With HSE06, we obtain for an O vacancy near the interface of amorphous HfO2 on amorphous InGa3Zn2O8 (0.9 Å into the amorphous HfO2 from interface 2, at a site bonded to 2 Hf + 1 Zn) (remark: one site in one model; one charge is only metastable; not converged with the cell's size; a lower structure may be missing; this method missed its lab check) a transition level above valence band of amorphous InGa3Zn2O8 (+2/+1) of 3.74 eV, a transition level below conduction band of amorphous InGa3Zn2O8 (+2/+1) of -0.88 eV, a transition level above valence band of amorphous HfO2 (+2/+1) of 3.67 eV, a transition level below conduction band of amorphous HfO2 (+2/+1) of 1.89 eV, a transition level above valence band of amorphous InGa3Zn2O8 (+2/0) of 3.32 eV and a transition level below conduction band of amorphous InGa3Zn2O8 (+2/0) of -0.46 eV.

Calculations on a Ga vacancy with added H near the interface of amorphous Al2O3 on amorphous InGa3Zn2O8 (2.2 Å into the amorphous InGa3Zn2O8 from interface 1) with r2SCAN (remark: one site in one model; the glass itself may hold the carrier; the defect moves or rebonds away from this site; includes a wider rearrangement of the stack; the same calculation in HSE06 missed its lab check) yield a transition level above valence band of amorphous InGa3Zn2O8 (0/-2) of 0.55 eV.